Simulation summary

CuI in F-43m, in tension along [100], other stresses relaxed | r2SCAN (remark: on a k-mesh that may miss the band edges; past the first instability in r2SCAN) | calculated band gap (at 30% tensile strain) 0.86 eV | calculated band gap (at 32.5% tensile strain) 0.76 eV | calculated band gap (at 35% tensile strain) 0.67 eV | calculated band gap (at 37.5% tensile strain) 0.57 eV | calculated band gap (at 40% tensile strain) 0.47 eV | calculated band gap (at 42.5% tensile strain) 0.37 eV
InAs in F-43m, in shear on (111) along [1-10], other stresses relaxed | r2SCAN (remark: on a coarse k-mesh that may miss the band edges) | band gap (at r2SCAN's highest stress) 0.00 eV